DFT results

r2SCAN run on HeNi48N16 (P312, #149), without spin polarization finished: ρ = 8.10 g/cm^3, cohesive energy of the solid = 4.53 eV atom⁻¹, N(E_F) = 0.524 per eV per atom